## acetylacetone (enol) adsorbed on bare hexagonal La2O3(0001), coverage 0.83 per nm², reacted: split into C5H7O2 (on La) and H (on O), 1 O-H bond opened
ωB97M-V//r2SCAN+rVV10 results
remark: other products may be lower
energy change on reactive adsorption of the gas-phase molecule (negative if exothermic): -2.02 eV

## Sr2PbGe2 [Cmmm], r2SCAN structure, axes a < c < b
DFT (PBEsol) results
Sharvin conductance per unit area through the (001) plane: 0.320 ×10¹⁵ S/m²
Sharvin conductance per unit area through the (100) plane: 0.328 ×10¹⁵ S/m²
Sharvin conductance per unit area through the (010) plane: 0.273 ×10¹⁵ S/m²
Sharvin conductance per unit area through the (110) plane: 0.336 ×10¹⁵ S/m²
Sharvin conductance per unit area through the (101) plane: 0.372 ×10¹⁵ S/m²
Sharvin conductance per unit area through the (011) plane: 0.333 ×10¹⁵ S/m²